{"formula": "bare InAs(110)", "case": "surface As atom (bonded to 3 In, and to In of the adsorbate; 0.3 Å below the adsorbate-free surface's top heavy atom) beside the adsorbed product of the step InMe3 → InMe2* + Me*, coverage 0.64 per nm²", "xc": "r2SCAN+rVV10", "remark": "the product may have lower forms", "shortest As-In bond distance [Å]": 2.62, "maximum As–In bond length [Å]": 2.76, "length of the As-In bond to the adsorbed species [Å]": 2.61}